First-principles data

* cluster of 4 copper atoms on a (0001)-oriented 4H-SiC substrate passivated with one H per uppermost Si atom, unreacted with the surface: HSE06+D3(BJ)//r²SCAN+rVV10 (remark: the same calculation in r2SCAN+rVV10 missed its lab check; rests on an intact structure that is metastable against reacting with the surface; the heaped form may be barely stable, or a saddle) energy of the heaped or upright form less the flat-lying form -0.13 eV
* a 4-atom Sn cluster on Si(111), with one H on each top Si atom, unreacted with the surface: r²SCAN+rVV10 (remark: this method missed its lab check; rests on an intact structure that is metastable against reacting with the surface; the flat form isn't level) energy of the heaped or upright form less the flat-lying form 0.22 eV
* 6-atom Al cluster on the bare m-HfO2(-111) surface, unreacted with the surface: r²SCAN+rVV10 (remark: this method missed its lab check; the flat form isn't level) energy of the heaped or upright form less the flat-lying form -0.34 eV
* a 3-atom Ni cluster on monolayer 1T-HfS2, unreacted with the surface: rev-vdW-DF2 (remark: the same calculation in r2SCAN+rVV10 missed its lab check) energy of the heaped or upright form less the flat-lying form 2.45 eV
* clean distorted cubic TaN(100) surface with an adsorbed Cu_6 cluster, unreacted with the surface: RPBE (remark: the same calculation in r2SCAN+rVV10 missed its lab check; a soft, vacancy-free slab, unlike the real crystal; the flat form isn't level) energy of the heaped or upright form less the flat-lying form -0.02 eV
* 5-atom Ti cluster on the bare TiN(100) surface, unreacted with the surface: PBEsol (remark: the same calculation in r2SCAN+rVV10 missed its lab check) energy of the heaped or upright form less the flat-lying form 0.14 eV
* a 4-atom Ir cluster on α-cristobalite SiO2(101) with 4.9 single silanols per nm², unreacted with the surface: PBEsol (remark: the same calculation in r2SCAN+rVV10 missed its lab check; may include a change of the surface itself; rests on an intact structure that is metastable against reacting with the surface; the flat form isn't level) energy of the heaped or upright form less the flat-lying form -0.28 eV
* a 5-atom Ni cluster on monolayer WS2, unreacted with the surface: rev-vdW-DF2 (remark: the same calculation in r2SCAN+rVV10 missed its lab check) energy of the heaped or upright form less the flat-lying form 0.28 eV
* a 5-atom Re cluster on W(110), unreacted with the surface: PBEsol (remark: the same calculation in r2SCAN+rVV10 missed its lab check) energy of the heaped or upright form less the flat-lying form 1.10 eV
* 3-atom molybdenum cluster on an unsupported MoS2 monolayer with one out of 16 upper-layer S atoms missing, unreacted with the surface: r²SCAN+rVV10 (remark: this method missed its lab check; rests on an intact structure that is metastable against reacting with the surface; the flat form isn't level) energy of the heaped or upright form less the flat-lying form 0.77 eV
* a 5-atom Rh cluster on bare TaC(100), unreacted with the surface: PBEsol (remark: the same calculation in r2SCAN+rVV10 missed its lab check; a larger cell may hold a lower, longer shape) energy of the heaped or upright form less the flat-lying form 0.18 eV
* 4-atom Ta cluster on the bare MgO(100) surface, unreacted with the surface: HSE06+D3(BJ)//r²SCAN+rVV10 (remark: the same calculation in r2SCAN+rVV10 missed its lab check) energy of the heaped or upright form less the flat-lying form 0.88 eV